Formula  System  Method  Remark  Result
CH3CH2CH2C/HfSi(210) (Si termination, lattice parameters b < c < a)  -  rev-vdW-DF2  this method missed its lab check  reaction energy of formation from gaseous CH4 and gaseous H2 2.70 eV
Cl_O defect in a-In-Zn-O (In/Zn = 1/2)  at an O site originally bonded to Zn at 1.96 Å, Zn at 2.03 Å, In at 2.06 Å, In at 2.46 Å, Fermi level at the conduction band minimum, against ½Cl2 and ½O2  r2SCAN  a learned potential made the glass; not checked against measurements; one site in one model; a lower form of another sort isn't counted  formation energy in charge state +1 0.82 eV